DFT results

* BiSb<sub>3</sub>SeTe<sub>5</sub> [Cm, no. 8], V<sub>Sb</sub><sup>0</sup> defect (site 3 of 3), 30-atom supercell, elemental reference states: r2SCAN+D3(BJ) (remark: doubtful: it includes the strain energy of another functional's geometry) formation energy 1.89 eV